First-principles data

Formula  Case  Functional  Remark  Reverse barrier from an intermediate [eV]
Ge(100)-(2×1) passivated with one I per dimer atom (two per dimer)  etch step (*Ge)2(*GeI)GeI + I(g) → (*Ge)2GeI2 + *GeI• (I• breaking the Ge-Ge dimer bond), 1.28 nm² cell  RPBE//r²SCAN+rVV10  r2SCAN+rVV10 missed its lab check on barriers; a barrierless path may exist; its electronic state is in doubt; semilocal DFT tends to lower or remove radicals' barriers; the product isn't quite the equation's  0.19